First-principles data

## aniline adsorbed on bare NiAl(110), intact molecule, surface coverage 1.08 nm^-2
r²SCAN+rVV10 results
net Bader charge on the adsorbate: -0.07 e
work function change on adsorption: -1.12 eV

## BCl₃ on Ru(0001)-(1×1)-H with H in fcc hollow sites, intact molecule, surface coverage 0.99 nm^-2
r²SCAN+rVV10 results
net Bader charge on the adsorbate: -0.01 e
work function change on adsorption: -0.08 eV

## CHCHCO adsorbed on Rh(211)
rev-vdW-DF2 results
net Bader charge on the adsorbate: -0.57 e
work function change on adsorption (one adsorbate per 1.07 nm²): -0.25 eV
highest harmonic wavenumber of the adsorbate: 2999 cm-1

## HBr adsorbed on amorphous SiO2 with 4.1 Si-CH3 per nm², coverage 0.69 per nm², intact
r²SCAN+rVV10 results
remark: one small patch, and a learned potential made the glass
net Bader charge on the adsorbate: -0.01 e
vacuum level shift on adsorption: 0.11 eV

## cyclo[C(CH2CH3)(Si)CHCHCHCH] adsorbed on Ni/Si-terminated NiSi(010) (axes b < a < c)
rev-vdW-DF2 results
net Bader charge on the adsorbate: -1.07 e
work function change on adsorption (one adsorbate per 1.16 nm²): -0.78 eV
highest harmonic wavenumber of the adsorbate: 3085 cm-1

## Mo(C₆H₆)₂ on dimer-reconstructed diamond(100) (2×1) with a single H on each dimer atom, intact molecule, surface coverage 0.99 nm^-2
r²SCAN+rVV10 results
net Bader charge on the adsorbate: -0.01 e
vacuum level shift on adsorption: -0.06 eV

## SiOH/MoSi₂(110) (tetragonal phase, Mo/Si-terminated)
rev-vdW-DF2 results
net Bader charge on the adsorbate: -0.22 e
work function change on adsorption (one adsorbate per 1.25 nm²): 0.00 eV
highest harmonic wavenumber of the adsorbate: 3698 cm-1

## AlCl₃ adsorbate on a clean bixbyite Y₂O₃(111) slab, intact molecule, surface coverage 0.52 nm^-2
r²SCAN+rVV10 results
remark: at best metastable, as a reacted form is lower in r2SCAN+rVV10
net Bader charge on the adsorbate: -0.03 e
vacuum level shift on adsorption: 0.64 eV